Computed values

compound  space group  theory  average volume per atom [Å³ per atom]
SnBi2Te4  I-4m2  AM05  34.5
CdZnSSe  P3m1  RPBE+U  25.4